Computed values

## W2Mo2Se3Te5 [P3m1, No. 156], neutral v_Se center (site 3 of 3), 36-atom cell
r²SCAN+rVV10 results
mean radial displacement of the defect's first coordination shell (positive outward): -0.131 Å
maximum atomic displacement in the host lattice: 0.145 Å